Calculated properties

We ran r2SCAN+rVV10//rev-vdW-DF2 on the reaction Rh(CH2CHCH2)(CO)2* + O* → Rh(CH2CHCH)(CO)2* + OH* on Rh(211) (remark: the same calculation in rev-vdW-DF2 missed its lab check; the slab's lower magnetic state isn't used) and found that its activation energy E$_a$ (reference: reactants adsorbed separately) is 1.54 eV. When surface-bound CO on the mixed Al/Co-terminated (110) plane of CoAl (0.91 nm² cell) is calculated with r2SCAN+rVV10//rev-vdW-DF2 (remark: not checked against measurements; at best metastable in rev-vdW-DF2; a forced packing, past saturation; lies above a mixture of thinner and denser layers in rev-vdW-DF2; the slab's lower magnetic state isn't used), the average adsorption energy per adsorbate at a coverage of 14.3 nm⁻² (negative if bound) is -1.30 eV.